compound, case, theory, remark, quadrupole coupling C_Q of ¹⁷O [MHz]
amorphous InGaZnO4 of low density (4.75 g/cm³), "O atom (bonded to 1 In and 2 Zn; 3.03 Å from the defect) at an O vacancy holding one H (charge +1; as H on metal; the missing O was bonded to 2 In and 1 Zn; nearest metals In at 2.1 Å, Zn at 2.5 Å, In at 2.6 Å, Zn at 2.9 Å and Zn at 3.7 Å)", LAK on r²SCAN geometries, such values missed their lab check; a learned potential made the glass, 4.75